{"formula": "theta-Al2O3", "sg": "C2/m", "case": "Hf on Al's site next to a vacancy of O, charge 0, spin 1/2, on the Al site with 6 O at a mean 1.93 Å and the O site with 3 Al at a mean 1.79 Å, about Cs symmetry, nucleus: O with 3 Al at 1.74 to 1.87 Å, 3.34 Å from the atom with the most spin, mean of 2 alike", "xc": "DD-PBE0 on HSE06 geometries", "isotropic part of the ¹⁷O hyperfine tensor [MHz]": -37.8, "¹⁷O anisotropic HFCC A_aniso (A∥ = A_iso + 2A_aniso) [MHz]": -4.15, "quadrupolar coupling constant χ of oxygen-17 [MHz]": 3.98, "spin density integrated over the atom's Voronoi cell [electrons]": 0.034}
{"formula": "m-zirconia", "case": "N-on-O substitution paired with a Si-on-Zr substitution, charge +2, spin 1/2, on the O site with 3 Zr at a mean 2.09 Å, about C1 symmetry, nucleus: O with 1 Si at 1.71 Å and 2 Zr at 2.16 to 2.21 Å, 2.38 Å from the atom with the most spin", "xc": "DD-PBE0 on HSE06 geometries", "isotropic part of the ¹⁷O hyperfine tensor [MHz]": -23.1, "¹⁷O anisotropic HFCC A_aniso (A∥ = A_iso + 2A_aniso) [MHz]": -6.86, "quadrupolar coupling constant χ of oxygen-17 [MHz]": -3.70, "spin density integrated over the atom's Voronoi cell [electrons]": 0.040}
{"formula": "bixbyite indium oxide", "sg": "Ia-3", "case": "N-on-O substitution paired with a Zn-on-In substitution, charge +1, spin 1/2, on the In site with 6 O at a mean 2.19 Å, about C1 symmetry, nucleus: O with 1 N at 1.37 Å, 1 Zn at 2.15 Å and 1 In at 2.49 Å, 1.37 Å from the atom with the most spin", "xc": "r2SCAN on HSE06 geometries", "remark": "in a test radical the isotropic part was over 25% off the all-electron value", "isotropic part of the ¹⁷O hyperfine tensor [MHz]": -44.2, "¹⁷O anisotropic HFCC A_aniso (A∥ = A_iso + 2A_aniso) [MHz]": -42.8}
{"formula": "ferroelectric orthorhombic hafnium oxide", "case": "F-on-O substitution paired with a N-on-O substitution, charge +1, spin 1/2, on the O site with 3 Hf at a mean 2.10 Å and the O site with 3 Hf at a mean 2.10 Å, about C1 symmetry, nucleus: O with 3 Hf at 2.03 to 2.17 Å, 2.63 Å from the atom with the most spin", "xc": "DD-PBE0 on HSE06 geometries", "remark": "the electron may be partly the host's own", "isotropic part of the ¹⁷O hyperfine tensor [MHz]": -16.0, "¹⁷O anisotropic HFCC A_aniso (A∥ = A_iso + 2A_aniso) [MHz]": -8.07, "quadrupolar coupling constant χ of oxygen-17 [MHz]": 1.82, "spin density integrated over the atom's Voronoi cell [electrons]": 0.047}
{"formula": "wurtzite zinc oxide", "sg": "P63mc", "case": "S-on-O substitution, charge +1, spin 1/2, about C1 symmetry, nucleus: O with 4 Zn at 1.96 to 1.98 Å, 3.24 Å from the atom with the most spin", "xc": "PBEsol on HSE06 geometries", "remark": "this charge is never the stable one; not fully relaxed; probably depends on the cell's size; sensitive to the k-mesh; rough, as it's sensitive to the k-mesh", "isotropic part of the ¹⁷O hyperfine tensor [MHz]": -0.68, "¹⁷O anisotropic HFCC A_aniso (A∥ = A_iso + 2A_aniso) [MHz]": -2.70}
{"formula": "β-Ga2O3", "sg": "C2/m", "case": "Hg on Ga's site, charge 0, spin 1/2, on the Ga site with 6 O at a mean 2.00 Å, about C1 symmetry, nucleus: O with 2 Ga at 1.82 Å and 1 Hg at 2.10 Å, 2.1 Å from the atom with the most spin", "xc": "r2SCAN on HSE06 geometries", "remark": "in a test radical the isotropic part was over 25% off the all-electron value", "isotropic part of the ¹⁷O hyperfine tensor [MHz]": -69.2, "¹⁷O anisotropic HFCC A_aniso (A∥ = A_iso + 2A_aniso) [MHz]": -22.4}
{"formula": "rock-salt magnesium oxide", "case": "F-on-O substitution paired with a Sc-on-Mg substitution, charge 0, spin 1, about Cs symmetry, nucleus: O with 6 Mg at 2.06 to 2.14 Å, 3.62 Å from the atom with the most spin", "xc": "PBEsol on HSE06 geometries", "remark": "the ground state is unsure; not a gapped ground state in this method", "isotropic part of the ¹⁷O hyperfine tensor [MHz]": -42.4, "¹⁷O anisotropic HFCC A_aniso (A∥ = A_iso + 2A_aniso) [MHz]": -2.62, "quadrupolar coupling constant χ of oxygen-17 [MHz]": 0.00, "spin density integrated over the atom's Voronoi cell [electrons]": 0.049}
{"formula": "hexagonal germanium dioxide", "case": "Y-on-Ge substitution, charge +2, spin 3/2, about C1 symmetry, nucleus: O with 1 Ge at 1.71 Å and 1 Y at 1.98 Å, 2.96 Å from the atom with the most spin", "xc": "HSE06", "remark": "a lower, rearranged state exists; a state with opposed spins is lower; the ground state is unsure", "isotropic part of the ¹⁷O hyperfine tensor [MHz]": -2.41, "¹⁷O anisotropic HFCC A_aniso (A∥ = A_iso + 2A_aniso) [MHz]": -2.48, "quadrupolar coupling constant χ of oxygen-17 [MHz]": -4.94, "η": 0.26, "spin density integrated over the atom's Voronoi cell [electrons]": 0.046, "PAW-sphere s spin population of the atom [electrons]": 0.001}
{"formula": "zircon-type hafnium silicate", "case": "N-on-O substitution paired with a Si-on-Hf antisite, charge 0, spin 1/2, about Cs symmetry, nucleus: O with 2 Si at 1.66 to 1.80 Å and 1 Hf at 2.48 Å, 2.64 Å from the atom with the most spin, mean of 2 alike", "xc": "HSE06", "isotropic part of the ¹⁷O hyperfine tensor [MHz]": -7.72, "¹⁷O anisotropic HFCC A_aniso (A∥ = A_iso + 2A_aniso) [MHz]": -3.33, "quadrupolar coupling constant χ of oxygen-17 [MHz]": -5.91, "η": 0.63, "spin density integrated over the atom's Voronoi cell [electrons]": 0.017, "PAW-sphere s spin population of the atom [electrons]": 0.001}
{"formula": "zircon-type ZrSiO4", "case": "Y-on-Zr substitution, charge +1, spin 1, about C1 symmetry, nucleus: O with 1 Si at 1.60 Å, 1 Zr at 2.17 Å and 1 Y at 2.34 Å, 3.15 Å from the atom with the most spin", "xc": "PBEsol on HSE06 geometries", "isotropic part of the ¹⁷O hyperfine tensor [MHz]": -0.93, "¹⁷O anisotropic HFCC A_aniso (A∥ = A_iso + 2A_aniso) [MHz]": -6.69, "quadrupolar coupling constant χ of oxygen-17 [MHz]": 3.31, "spin density integrated over the atom's Voronoi cell [electrons]": 0.085}
{"formula": "HfZrO4", "sg": "Pc", "case": "Al on Hf's site next to W on Hf's site, polar orthorhombic phase, Hf and Zr in alternate (001) planes, charge 0, spin 1/2, about C1 symmetry, nucleus: O with 1 Al at 2.07 Å, 2 Zr at 2.16 to 2.35 Å and 1 W at 2.23 Å, 2.23 Å from the atom with the most spin", "xc": "r2SCAN on HSE06 geometries", "remark": "in a test radical the isotropic part was over 25% off the all-electron value", "isotropic part of the ¹⁷O hyperfine tensor [MHz]": -5.01, "¹⁷O anisotropic HFCC A_aniso (A∥ = A_iso + 2A_aniso) [MHz]": -4.09}
{"formula": "tetragonal SrTiO3", "sg": "I4/mcm", "case": "Zn on Ti's site, charge -1, spin 1/2, about C1 symmetry, nucleus: O with 1 Ti at 1.96 Å, 1 Zn at 2.15 Å and 3 Sr at 2.51 to 3.01 Å, with the most spin", "xc": "PBEsol on HSE06 geometries", "remark": "this charge is never the stable one; some of the distortion may be the host's own", "isotropic part of the ¹⁷O hyperfine tensor [MHz]": -18.5, "¹⁷O anisotropic HFCC A_aniso (A∥ = A_iso + 2A_aniso) [MHz]": -59.9, "quadrupolar coupling constant χ of oxygen-17 [MHz]": -7.35, "spin density integrated over the atom's Voronoi cell [electrons]": 0.394}
{"formula": "wurtzite aluminum nitride", "case": "O-on-N substitution paired with a Zn-on-Al substitution, charge +1, spin 1/2, about Cs symmetry, nucleus: O with 3 Al at 1.88 to 1.91 Å and 1 Zn at 2.15 Å, part of the defect, 3.34 Å from the atom with the most spin", "xc": "r2SCAN on HSE06 geometries", "remark": "in a test radical the isotropic part was over 25% off the all-electron value", "isotropic part of the ¹⁷O hyperfine tensor [MHz]": 2.19, "¹⁷O anisotropic HFCC A_aniso (A∥ = A_iso + 2A_aniso) [MHz]": -0.65}
{"formula": "α-quartz SiO2", "sg": "P3221", "case": "Hf on Si's site next to interstitial Na, charge 0, spin 1/2, about C1 symmetry, nucleus: O with 1 Si at 1.59 Å, 1 Hf at 2.03 Å and 1 Na at 2.25 Å, 2.03 Å from the atom with the most spin", "xc": "DD-PBE0 on HSE06 geometries", "remark": "this charge is never the stable one", "isotropic part of the ¹⁷O hyperfine tensor [MHz]": -15.4, "¹⁷O anisotropic HFCC A_aniso (A∥ = A_iso + 2A_aniso) [MHz]": -3.82, "quadrupolar coupling constant χ of oxygen-17 [MHz]": -2.95, "spin density integrated over the atom's Voronoi cell [electrons]": 0.068}